RPBE//rev-vdW-DF2 run on decomposition of surface-bound HCOOH to surface-bound HCOO and H on Mo(321) with 3.0 coadsorbed (CH3)3CN per nm², in-plane cell area 1.67 nm² (remark: the layer has a lower arrangement that the search missed; counts from the reactant's rearranged layer; the search may have missed a lower arrangement of the layer; the clean surface's cell may differ in width) finished: ETS(covered) − ETS(clean), both relative to the gas phase = 0.84 eV